Calculated properties

Q: What does r2SCAN give for In3PtBa (1 0 0) in I4mm, tetragonal (4.8 Å thick)?
A: The electron work function is 3.23 eV.

Q: What does r2SCAN give for K3SiF7 in P4/mbm?
A: The unit-cell parameter a is 7.610 angstrom and the length of lattice vector c is 5.521 angstrom.
As measured, K3SiF7 (P4/mbm) has a = 7.74, c = 5.564 Å (K3SiF7 type).

Q: What does PBEsol+D3(BJ)+U give for DyLiSe2 in R-3m, rhombohedral?
A: The highest spin moment of any atom is 4.954 μ_B.

Task: estimate the PBEsol result for HgZnMg2Se4 in Cm, monoclinic.
Answer: directional harmonic mean hole mass ⟨1/mh*⟩⁻¹ 0.299 m_0, modulus of rigidity (Hill average) 16.88 GPa, modulus of elasticity (Hill average) 45.69 GPa, highest zone-center phonon frequency of the computed cell 295.1 cm⁻¹, excess enthalpy over a mechanical mixture of Cm MgHgSe2 and Cm MgZnSe2 5.618 meV/atom and polycrystalline Poisson's ratio ν (Hill average) 0.353

Task: estimate the HSE06+D3(BJ) result for Si substituting for Te in Sb2Se2Te in R3m (1 in 7).
Answer: theoretical max. energy gap near EF 0.214 eV and theoretical highest occupied to lowest unoccupied eigenvalue gap 0.214 eV

Q: What does PBEsol give for LaBaTe2 (10-10) in R-3m, rhombohedral (5.4 Å thick)?
A: The electron work function is 2.99 eV.

Task: estimate the TASK result for an atomically thin sheet of boron monoselenide (BSe) in R3m, rhombohedral (layer count 1).
Answer: E_vac − E_VBM 5.73 eV

Task: estimate the HLE17 result for Cd2MgSSe2 (0 1 0) in Imm2, orthorhombic (12.6 Å thick).
Answer: E_vac − E_VBM 7.42 eV

Q: What does LDA give for TiSnAg2S4 (0 1 0) in Pmn2_1, orthorhombic (13.1 Å thick)?
A: The E_vac − E_VBM is 5.65 eV.

Q: What does r²SCAN+D3(BJ) give for PdNb2S6 in C2/m?
A: The average DOS within approximately ±0.4 eV of the Fermi level is 0.138 states/eV per atom.

Q: What does PBEsol give for the (101) surface of Pt2Ni3 in I4/mmm (10.6 Å film)?
A: The average DOS within approximately ±0.2 eV of the Fermi level is 1.675 states/eV per atom, the DOS spin polarization near EF is -58.81 % and the highest spin moment of any atom is 0.876 μ_B.

Task: estimate the r2SCAN result for ZrCu2S3 (0 0 1) in C2/m, monoclinic (12.8 Å thick).
Answer: E_surf 0.45 J/m²

Q: What does optB88-vdW give for In substituting for Se (In_Se) in plumboselite (Pb3SeO5) (1 of 4 replaced) (remark: doubtful: it includes the strain energy of another functional's geometry)?
A: The ΔE_sub is 0.59 eV.

Q: What does r2SCAN give for PdCa3Ba in Pm-3m, cubic?
A: The average DOS within approximately ±0.4 eV of the Fermi level is 0.841 states/eV per atom.

Q: What does SOGGA give for TaHfGe (0 0 1) in I4/mmm, tetragonal (14.6 Å thick)?
A: The electron work function is 3.27 eV.

Task: estimate the r²SCAN+D3(BJ) result for a neutral Pt vacancy (site 1 of 2) in TiPt4Se10 in P-3m1 (45-atom cell).
Answer: average DOS within approximately ±0.4 eV of the Fermi level 0.344 states/eV per atom